Q: What does GW (G₀W₀@PBE) give for YScO3 (space group R32)?
A: The calculated Eg (direct) is 6.428 eV.